Computed values

With PBE0, we obtain for rhombohedral Ga4BAs5 (R3m, no. 160) a volume of 21.0 Å³ per atom.

Calculations on tetragonal Sc4HfAg (P4/mmm, no. 123) with vdW-DF2 yield a volume of 23.5 Å³ per atom.

With MS-B86bl, we obtain for trigonal AlPbO3 (P-31m, no. 162) a volume of 15.4 Å³ per atom.

With HSE, we obtain for W3Rh (Pm-3n) a volume of 15.3 Å³ per atom.

Calculations on tetragonal Zn2SnPbSb4 (I-4, no. 82) with HSE yield a volume of 32.4 Å³ per atom.

Calculations on orthorhombic BaAg2SiS4 (I222, no. 23) with GGA-PBEsol yield a volume of 22.2 Å³ per atom.

Calculations on hexagonal ScCuSi (P6_3/mmc, no. 194) (+0.8% biaxial strain in the (0001) plane) with PET-MAD-S 1.6 (machine-learned potential) yield a volume of 15.9 Å³ per atom.

With r²SCAN, we obtain for monoclinic In3SeS (P2/m, no. 10) a volume of 26.0 Å³ per atom.